Calculated properties

[HSE] Ca3N2 (C2/m), (001) slab, slab thickness = 15.1 Å (remark: doubtful: so small a gap may close between the k-points): calculated band gap = 0.08 eV; vs observed: bulk Ca3N2 (α, anti-bixbyite, Ia-3): band gap 1.55 eV
[MN12-SX] Cu4Mg2SiGeSe3S5 (Cm): calculated band gap = 1.79 eV
[M08-SO] Sr3SiN3 (R-3): calculated band gap = 2.07 eV
[LDA] ScRu2P2 (I4/mmm), (100) slab, slab thickness = 6.0 Å: calculated band gap = 0.00 eV
[AM05] ZrF4 (Ccce), 2D form, number of layers: 1: calculated band gap = 5.52 eV
[HSE12] Pt2Cu (I4/mmm): calculated band gap = 0.00 eV
[MS-PBEl] W2SnS5Te (Cm), 2D form, 2 layers thick: calculated band gap = 0.44 eV
[HSEsol] ZrNiGe (P4/nmm), (100) slab, slab thickness = 13.3 Å: calculated band gap = 0.00 eV